a regular Si-Si bond with added F near the interface of SiO2 on Si0.75Ge0.25(001) strained to Si (1.5 Å into the Si0.75Ge0.25 from interface 1) was studied in TASK (remark: one site in one model; one charge is only metastable; the passivant doesn't stay bonded at the defect; the defect moves or rebonds away from this site; its depth differs with its charge; the same calculation in HSE06 missed its lab check), where its transition level above valence band of Si0.75Ge0.25 (+1/0) equals -0.34 eV.